Computed values

Crystal & Space group & Theory & Remark & Result \\
\hline
C$_{16}$H$_{16}$O$_7$ & Fdd2 & r2SCAN+rVV10 & - & density of states effective mass for electrons 4.1 m0; effective density of states at the conduction band edge at 300 K 2.1e+20 cm⁻³; gap to the next-higher conduction band 0.00 eV; hole eff. mass 14 m0; hole density-of-states effective mass 8.1 m0; effective density of states for holes at T = 300 K 5.8e+20 cm⁻³ \\
RhSeF & P3m1 & r2SCAN+rVV10 & - & rate of change of the band gap with pressure -64.5 meV/GPa; theoretical band-gap deformation potential dE_g/d ln V 3.06 eV; theoretical change in the smallest direct energy gap per unit volumetric strain 0.42 eV; bulk modulus B 47.5 GPa \\
Zn$_8$Cu$_2$Ru & C2/m & DFT-r2SCAN & - & magnetic moment 0.04 μB per atom \\
AlN$_2$H$_6$Br$_3$ & C2/m & r2SCAN+rVV10 shifted to the HSE06 gap & - & zero-frequency electronic refractive index 1.78; optical permittivity ε$_{opt}$ 3.16; refractive index at 589 nm 1.81; long-wavelength refractive-index anisotropy 0.123; birefringence at 589 nm 0.134; ν$_d$ 38 \\
MnPb$_2$LiO$_6$ & R3 & DFT-r2SCAN & - & D(E$_F$) 0.10 per eV per atom \\
Ni$_6$CoCr$_2$ & Fmmm & DFT-r2SCAN & metallic, and in good metals electrons carry most of the heat & Pugh ratio (K/G) 1.91; longitudinal sound velocity v$_L$ 5.92 km/s; speed of sound (transverse waves) 3.29 km/s; average sound speed v$_{avg}$ 3.66 km/s; T$_D$ 490 K; κ$_L$,min 1.4 W/m-K \\
NiCuSe$_4$ & P2$_1$/c & DFT-r2SCAN & - & D(E$_F$) 0.34 per eV per atom \\
NpSb$_2$ & Cmce & r2SCAN+rVV10 & - & Np 6d partial density of states at the Fermi level per eV per Np atom 0.13; Np 5f partial density of states at the Fermi level per eV per Np atom 0.34; Sb 5s partial density of states at the Fermi level per eV per Sb atom 0.013; Sb 5p partial density of states at the Fermi level per eV per Sb atom 0.16 \\
Ga$_2$NiSc$_8$ & C2/m & DFT-r2SCAN & - & D(E$_F$) 0.81 per eV per atom \\
AgCl$_3$ & R-3m & DFT-HSE06 & - & theoretical bandgap 1.70 eV \\
VW2Mo2 & R-3m & DFT-r2SCAN & - & product of resistivity and electron mean free path along the least favourable axis 8.86 ×10⁻¹⁶ Ω m² \\
Ti$_3$Fe$_5$O$_{12}$ & P1 & r2SCAN+U & - & m$_e$* (19° from [11−1]) 12 m0; m$_e$* (20° from [1−10]) 15 m0; m$_e$* (12° from [101]) 23 m0 \\
Sr2Pt4Si2As & I-4m2 & DFT-r2SCAN & - & V$_{zz}$(Sr) -1.96 ×10²¹ V/m²; EFG asymmetry parameter η at the Sr site 0.95; absolute value of eQV_zz/h at the strontium nucleus 14.4 MHz; highest Sr NQR frequency 2.22 MHz; V$_{zz}$(Si) -1.56 ×10²¹ V/m²; EFG asymmetry parameter η at the Si site 0.53 \\
Pt$_8$CaP$_2$ & C2/m & DFT-r2SCAN & - & free-carrier plasma frequency 3.92 eV; Fermi-surface rms average of v$_F$ 4.69 ×10⁵ m/s; λ × ρ$_0$ 16.3 ×10⁻¹⁶ Ω m²; ω$_p$,min 3.12 eV; largest principal value of ω$_p$ 4.34 eV; product of resistivity and electron mean free path along the most favourable axis 13.6 ×10⁻¹⁶ Ω m² \\
Hf4TiIn & C2/m & DFT-r2SCAN & - & number of 5d electrons per hafnium atom in filled states 3.1; normalized first moment of the occupied Hf 5d projected density of states about E$_F$ -1.50 eV; number of 3d electrons per titanium atom in filled states 2.7; normalized first moment of the occupied Ti 3d projected density of states about E$_F$ -1.19 eV; number of 5s electrons per indium atom in filled states 1.1; normalized first moment of the occupied In 5s projected density of states about E$_F$ -6.51 eV \\
HfZr3Mo8 & R3m & DFT-r2SCAN & - & Hf 5d partial density of states at the Fermi level per eV per Hf atom 0.44; Zr 4d partial density of states at the Fermi level per eV per Zr atom 0.46; Mo 4d partial density of states at the Fermi level per eV per Mo atom 0.43 \\
GaPdHf$_2$ & P4/mmm & DFT-r2SCAN & - & bare intraband plasma frequency ħω_p 4.47 eV; lowest unscreened intraband plasma energy over electric-field directions 3.85 eV; lowest plasmon energy 14.66 eV; −Re(ε)/Im(ε) at a wavelength of 633 nm 0.01; opaque-surface solar absorptance α$_{sol}$ 42 %; visible light transmittance of a 10 nm film 24 % \\
TlLiCs$_2$F$_6$ & Fm-3m & DFT-HSE06 & - & theoretical minimum direct band gap 5.45 eV; theoretical E$_{gap}$ with SO coupling 5.43 eV; theoretical direct band gap with SOC 5.43 eV \\
Ca$_3$Si$_2$As$_4$ & C2/c & DFT-r2SCAN & - & elastic stiffness constant C$_{11}$ 99.7 GPa; elastic stiffness constant C$_{12}$ 38.2 GPa; elastic stiffness constant C$_{13}$ 20.5 GPa; elastic stiffness constant C$_{22}$ 102 GPa; elastic stiffness constant C$_{23}$ 18.9 GPa; elastic stiffness constant C$_{33}$ 109 GPa \\
AlBa$_2$Ge$_3$ & Pmm2 & DFT-r2SCAN & - & bare intraband plasma frequency ħω_p 3.72 eV; lowest unscreened intraband plasma energy over electric-field directions 2.14 eV; lowest plasmon energy 11.42 eV; opaque-surface solar absorptance α$_{sol}$ 52 %; visible light transmittance of a 10 nm film 32 %; bandwidth of hyperbolic dispersion 0.00 eV \\
KLuO2 & R-3m & DFT-r2SCAN & - & average Bader charge of K 0.81 e; average Bader charge of Lu 2.14 e; average Bader charge of O -1.47 e \\
ZnAg$_3$Ca & I4mm & DFT-r2SCAN & - & CIE L* 92; a* (CIELAB colour) -1; CIELAB yellow-blue coordinate b* 2; chroma C* 2 \\
Li3PuSe3 & R-3 & r2SCAN shifted to the HSE06 gap & - & ordinary refractive index at 589 nm 2.27; n (E ∥ c, λ = 589 nm) 2.24 \\
Tl$_2$BrF$_3$ & C2/m & DFT-HSE06 & - & theoretical bandgap 2.67 eV \\